Simulation summary

| crystal | case | functional | remark | result |
|---|---|---|---|---|
| Si-O bond breaking on silicon (modeled by the cluster SiH2(SiH3)-OH) by an aqueous H3PO4 etchant | 3 added explicit waters, c(etchant) = 1 mol/L, along the associative path | ωB97M-V/SMD//B3LYP-D4 | this method missed its lab check; a structure keeps a stray imaginary mode | Gibbs free energy of the intermediate (adduct) relative to the separated reactants at 25 °C 26.6 kJ/mol |
| the aqueous cleavage of the In-O bond of In(OH)2(H2O)-OIn(OH)2(H2O) (a cluster model of In2O3) by HBr | 3 further explicit waters, etchant at 1 mol/L, its parts already together, a path on which the metal first binds the new group | PBE0-D3(BJ)/SMD//B3LYP-D4 | this method missed its lab check; a structure keeps a stray imaginary mode; includes the metal's uptake of water; the metal may hold too few waters; forms with a further bridge, which can be much lower, were left out | relative free energy of the pre-cleavage intermediate carrying a new non-aqua ligand on the metal (25 °C, sum of isolated reactants set to zero) -105.4 kJ/mol |
| hydrolysis of the Ge–Si bond in the SiGe cluster model Ge(SiH3)2F-SiH3 by H2O in aqueous solution | microsolvated by 3 additional waters, in pure water, associative channel | r2SCAN-D4/SMD//B3LYP-D4 | this method missed its lab check; a structure keeps a stray imaginary mode | Gibbs free energy of the intermediate (adduct) relative to the separated reactants at 25 °C 18.4 kJ/mol |